PbBiO$_{2}$I (I4mm, tetragonal) | r²SCAN with spin-orbit coupling | spin splitting at the valence edge in r2SCAN 23 meV | spin splitting at the conduction edge in r2SCAN 414 meV | linear coefficient of the conduction edge's spin splitting in r2SCAN 1.96 eV Å | share of Rashba's pattern in the conduction edge's spins in r2SCAN 100 % | share of the conduction edge's spins on one axis in r2SCAN 50 %
Cd$_{4}$ZnS$_{5}$ (R3m, rhombohedral) | r²SCAN with spin-orbit coupling | spin splitting at the valence edge in r2SCAN 0.000 meV | linear coefficient of the valence edge's spin splitting in r2SCAN 0.04 eV Å | share of Rashba's pattern in the valence edge's spins in r2SCAN 0.00 % | spin splitting at the conduction edge in r2SCAN 0.000 meV | linear coefficient of the conduction edge's spin splitting in r2SCAN 0.00 eV Å
Bi3InSe6 (R3m) | r²SCAN with spin-orbit coupling | spin splitting at the valence edge in r2SCAN 120 meV | linear coefficient of the valence edge's spin splitting in r2SCAN 1.86 eV Å | share of Rashba's pattern in the valence edge's spins in r2SCAN 100 % | share of the valence edge's spins on one axis in r2SCAN 50 % | overall share of the valence edge's spins on one axis in r2SCAN 50 %